DFT results

formula; space group; case; theory; remark; result
clean W(110); -; one impact of a neutral 50 eV Ar atom, normally incident, aimed 1.57 Å from one top-layer W atom and 1.69 Å from another, substrate temperature 0 K, depths relative to the highest substrate atom, negative above it; r2SCAN molecular dynamics; one trajectory, not a mean; "kinetic energy of the projectile (at 0.8 fs) 50.01 eV; kinetic energy of the projectile (at 5 fs) 49.93 eV; kinetic energy of the projectile (at 9.2 fs) 49.49 eV; kinetic energy of the projectile (at 13.4 fs) 48.14 eV; kinetic energy of the projectile (at 17.7 fs) 44.27 eV; kinetic energy of the projectile (at 22.4 fs) 32.38 eV"
amorphous In-Zn oxide (In:Zn = 5:1); -; O atom (bonded to 4 In at 2.15 to 2.22 Å), defect-free, quenched sample 5; LAK on r2SCAN geometries; "such values missed their lab check; a learned potential made the glass"; quadrupole coupling C_Q of ¹⁷O -2.59 MHz
bare AlAs(110); -; "reaction GeH4(g) → GeH3* + H* (dissociative adsorption; GeH3 goes to the Al atom and H to the As atom) at two bonded surface atoms (bare Al and bare As), 1.36 nm² supercell"; HSE06-D3(BJ)//r2SCAN+rVV10; its k-points omit Γ, so the gap may be too wide; "theoretical gap of the thin slab with its surface states (before the step) 2.20 eV; highest occupied level of the slab (before the step, relative to vacuum) -6.00 eV; lowest unoccupied level of the slab (before the step, relative to vacuum) -3.80 eV; theoretical gap of the thin slab with its surface states (at the transition state) 2.24 eV; theoretical gap of the thin slab with its surface states (with the products adsorbed) 2.29 eV"
an O vacancy with added 2 F near the interface of amorphous Al2O3 on amorphous SiO2; -; 1.7 Å into the amorphous SiO2 from interface 1; r²SCAN; "one site in one model; includes a wider rearrangement of the stack; not checked against measurements"; "binding energy (positive if bound) relative to 2 separate atoms of interstitial F 4.7 Å into the amorphous SiO2 (Fermi level at the VBM of amorphous Al2O3) 6.60 eV; binding energy (positive if bound) relative to 2 separate atoms of interstitial F 4.7 Å into the amorphous SiO2 (Fermi level at mid-gap of amorphous Al2O3) 5.70 eV; binding energy (positive if bound) relative to 2 separate atoms of interstitial F 4.7 Å into the amorphous SiO2 (Fermi level at the CBM of amorphous Al2O3) 1.33 eV"
N3≡Si• + OH near the polar-face Si3N4/Al0.25Ga0.75N interface; -; 1.0 Å into amorphous Si3N4 from interface 2 (N face, (000-1), of Al0.25Ga0.75N); r²SCAN; "one site in one model; the site was built around H, so may be tight; a lower structure may be missing; not checked against measurements"; "passivation reaction energy (negative if exothermic) exchanging atoms with O2 molecules and H2 molecules (Fermi level at mid-gap of Al0.25Ga0.75N) -4.11 eV; passivation reaction energy (negative if exothermic) from H2O, releasing 1/2 H2 (Fermi level at mid-gap of Al0.25Ga0.75N) -1.62 eV"
4H-SiC (0001) bearing a single OH on each uppermost Si atom; -; ordered monolayer of the silanetriol C6H7F9O3Si (O-H* + R-Si(OH)3 → O-Si(OH)2R* + H2O, R = 1H,1H,2H,2H-perfluorohexyl), surface density 3.05 molecules per nm², 1 in each cell; rev-vdW-DF2; "this kind of calculation missed its lab check; on the hexagonally stacked one of this polytype's two terraces; such changes were mostly too negative; the silanes aren't cross-linked; the uncoated slab has two close forms, which differ in work function"; change in work function on coating (the step in the vacuum level, with no band bending) 0.34 eV
Zn at the Σ3 (112) symmetric tilt boundary with a [1-10] tilt axis in fcc iridium; -; sitting substitutionally on Ir positions, solute excess counted as 1.38 solute atoms per nm²; LAK + Landauer transport; "the same calculation in r2SCAN missed its lab check on pure metals' clean boundaries; may not be converged"; "specific resistance added to the clean boundary's 0.11 fΩ m²; specific resistance 0.713 fΩ m²; mean electron reflection probability 58.3 %; Landauer conductance per area 0.8174 ×10¹⁵ S/m²"
single-atom F adsorbate on free-standing monolayer 2H-WSe2 at −2% biaxial strain; -; -; HSE; "a charge is only barely stable; such values missed their lab check"; "transition level above valence band (+1/0) 0.04 eV; transition level below conduction band (+1/0) 2.11 eV; transition level relative to the vacuum level (+1/0) -5.36 eV"
an extra O atom in amorphous Ru80P20; -; mean over cells, without zero-point energy; r²SCAN; "not checked against measurements; for H in metallic glasses such barriers are mostly above the measured ones; a learned potential made the glass"; activation energy of permeation (per atom, from triplet O2 gas) 0.76 eV
HNMe2 adsorbed on Si(111), with one F on each top Si atom; -; adsorbed as the whole molecule, 0.87 per square nanometre; r2SCAN+rVV10; an idealized termination; "shortest bond from adsorbate N to surface Si 2.00 Å; largest change in C-N bond length on adsorption 0.037 Å; largest change in C-H bond length on adsorption -0.013 Å"
otherwise clean AlN(10-10); -; "reaction GaCl2* + H* → GaCl* + HCl(g) (elimination from an adsorbed fragment; the group's Cl leaves with the other site's H) at two bonded surface atoms (Al-H and N-GaCl2), 1.23 nm² cell"; rev-vdW-DF2//r2SCAN+rVV10; "not checked against measurements; the products lie above the transition state; the saddle covers only part of the step; the surface rearranged as it relaxed"; "activation barrier 0.13 eV; overall barrier (largest rise from any state to a later one, desorption included) 1.91 eV"
H2 on Cp-precovered Mo(321) (2.4 Cp/nm²); -; surface cell area 1.67 nm²; rev-vdW-DF2; "this method missed its lab check on clean surfaces; it may split as it lands; the layer has a lower arrangement that the search missed; the clean surface's cell may differ in width"; change in adsorption energy from the clean surface (positive if weaker) 0.05 eV
reaction Ni(dmap)2* → Ni(CH3N(CH3)CH2C(CH3)O)(dmap)* + H* on Al-terminated NiAl(100); -; dmap: 1-dimethylamino-2-propoxide; harmonic transition-state theory on r2SCAN+rVV10//rev-vdW-DF2; "the same calculation in rev-vdW-DF2 missed its lab check on barriers; the barrier may be too low, as DFT didn't follow the whole path"; log10 of the reaction probability per collision from the gas (300 °C) 0.0
bare GaN(10-10); -; intact adsorbed C2H4, coverage 1.01 per nm²; r2SCAN on r2SCAN+rVV10 geometries; -; shift of the vacuum level by the adsorbate (relative to the adsorbate-free surface) -0.16 eV
a single Au adatom on bare RuAl(110); -; -; r2SCAN+rVV10; "this method missed its lab check on barriers; the program warned about an electronic state; the slab's magnetism may be an artefact"; hopping diffusion barrier in the easiest direction 0.287 eV
wurtzite beryllium monoxide; P63mc; F substitutional on O complexed with a F substitutional on O, charge 0, atom: F with 3 Be at 1.53 to 1.85 Å, part of the defect; PBEsol ΔSCF on r2SCAN geometries; such values missed their lab check, which had only other elements; core-level F 1s binding-energy shift (relative to F on O's site at charge +1) -2.28 eV